Calculated properties

Task: estimate the r2SCAN+rVV10 result for the reaction Se-Se + HCl → Se-Cl + H-Se of one molecule with one Se-Se bond in amorphous phase of As₂Se₃ (at one 2.33 Å bond picked as typical, with the attacked Se bonded to 1 Se and 1 As, and the leaving Se to 1 Se and 1 As at an angle of 108° to the bond, with the molecule beside it, before it reacts) (remark: a learned potential made the glass).
Answer: internuclear distance r(Se–Se), attacked atom to leaving atom 2.33 Å, distance between the attacked Se and the Cl of the molecule 4.88 Å, separation of the migrating hydrogen from the molecule-derived chlorine 1.32 Å and distance between the leaving Se and the transferred H 6.13 Å